Task: estimate the DFT-r2SCAN result for an O atom (bonded to 2 In and 1 Ga; 2.78 Å from the defect) at an O vacancy holding two H (charge 0; as two H on metals; the missing O was bonded to 3 In and 1 Zn; nearest metals In at 2.1 Å, In at 2.3 Å, Zn at 2.3 Å, In at 2.4 Å and Zn at 2.9 Å) in amorphous InGaZnO4 (remark: not checked against measurements; a learned potential made the glass; includes a lasting rearrangement of the glass; with the core hole its sign may differ).
Answer: initial-state chemical shift of the O 1s binding energy from its mean in the defect-free film 0.10 eV and change in the atom's initial-state O 1s binding energy on introducing the defect 0.28 eV